DFT results

1. Bi1 C2 Ti4 Zn1 (space group P-6m2): r2SCAN meta-GGA interband ε2 (3 eV) 12, interband ε2 (5 eV) 11
2. Mo1 W3 (space group Fm-3m): r2SCAN meta-GGA interband ε2 (0.5 eV) 28, interband ε2 (0.75 eV) 32, interband ε2 (1 eV) 24, interband ε2 (1.25 eV) 19, interband ε2 (1.5 eV) 21, interband ε2 (2 eV) 25